Formula & Symmetry & Method & Minimum copper–oxygen bond distance d$_{min}$ [Å] & Minimum manganese–oxygen bond distance d$_{min}$ [Å] & Minimum sodium–oxygen bond distance d$_{min}$ [Å] \\
\hline
Na$_2$CuMnO$_4$ & P2/m, no. 10 & r2SCAN+U & 1.85 & 1.91 & 2.32 \\